La2Lu2Hf3O12 (space group P-1)
functional: GGA-PBE
crystal density: 8.45 g cm⁻³
E_compound − E_competing phases: 46 meV per atom
cohesive energy Ec: 7.34 eV per atom

Au2CrO4 (space group I4_1/a, no. 88)
functional: GGA-PBE
crystal density: 1.80 g cm⁻³
E_compound − E_competing phases: 62 meV per atom
cohesive energy Ec: 4.14 eV per atom

TiO2 (space group I4/mmm)
functional: r²SCAN
crystal density: 3.73 g cm⁻³
E_compound − E_competing phases: 44 meV per atom
cohesive energy Ec: 6.74 eV per atom
experimental value: TiO2 (phase not stated): cohesive energy = 436 kcal/mol (298 K); TiO2 (rutile, P42/mnm): density = 4.23 g/cm³

YCuPb (space group P6_3mc, no. 186)
functional: r²SCAN
crystal density: 8.89 g cm⁻³
E_compound − E_competing phases: 21 meV per atom
cohesive energy Ec: 4.12 eV per atom
DOS(EF): 0.12 per eV per atom

CaGdBi (space group P6_3/mmc, no. 194)
functional: GGA-PBE
crystal density: 7.39 g cm⁻³
E_compound − E_competing phases: 159 meV per atom
cohesive energy Ec: 3.27 eV per atom
DOS(EF): 1.12 per eV per atom

Rb2Tl(BF4)3 (space group Imm2, no. 44)
functional: GGA-PBE
crystal density: 3.22 g cm⁻³
E_compound − E_competing phases: 26 meV per atom
cohesive energy Ec: 4.89 eV per atom

Ba2PbMnO6 (space group Fm-3m, no. 225)
functional: GGA-PBE
crystal density: 7.47 g cm⁻³
E_compound − E_competing phases: 155 meV per atom
cohesive energy Ec: 4.83 eV per atom
DOS(EF): 0.26 per eV per atom

YSnAsP (space group P4/nmm, no. 129)
functional: r²SCAN
crystal density: 5.40 g cm⁻³
E_compound − E_competing phases: 90 meV per atom
cohesive energy Ec: 4.29 eV per atom
DOS(EF): 0.15 per eV per atom